Computed values

Formula & Case & Theory & Remark & Result \\
\hline
InGaZnO$_{4}$ (amorphous, low density, 4.75 g/cm³) & O atom (bonded to 1 In, 1 Ga and 1 Zn; 3.74 Å from the defect) at an O vacancy (charge 0; the missing O was bonded to 1 In and 3 Zn; nearest metals Zn at 1.6 Å, In at 1.6 Å, Zn at 2.3 Å, Zn at 3.0 Å and Zn at 3.1 Å) & r2SCAN & not checked against measurements; a learned potential made the glass; includes a lasting rearrangement of the glass; with the core hole its sign may differ & initial-state O 1s binding-energy shift (relative to its element's mean in the defect-free film) 0.15 eV; initial-state O 1s binding-energy shift (relative to the same atom without the defect) -0.33 eV \\
SiO$_{2}$ (amorphous, dried, strained and exposed Si, free OH: 1.4/nm²) & C atom (in C2H6N; bonded to 3 H and N; one of 2 alike) of reacted SiH(NMe2)3 (split into C4H13N2Si (on O) and C2H6N (on Si)), coverage 0.69 × 10¹⁴ cm⁻² & r2SCAN ΔSCF on r2SCAN+rVV10 geometries & not checked against measurements; one small patch, and a learned potential made the glass; the surface is metastable, as it has a lower form; other products may be lower & core-level C 1s binding-energy shift (relative to C bonded to 3 H and N in gaseous SiH(NMe2)3) 0.43 eV; initial-state part of the C 1s shift (relative to C bonded to 3 H and N in gaseous SiH(NMe2)3) 1.06 eV; final-state (screening) part of the C 1s shift (relative to C bonded to 3 H and N in gaseous SiH(NMe2)3) -0.63 eV \\